Simulation summary

Task: estimate the PET-OMat-S (machine-learned potential) result for Zr2FeAu3 (space group R-3m, no. 166).
Answer: bulk modulus 139 GPa

Task: estimate the PBE+U result for cubic CsMnF3 (space group Pm-3m) (remark: not the ground state).
Answer: bulk modulus 59 GPa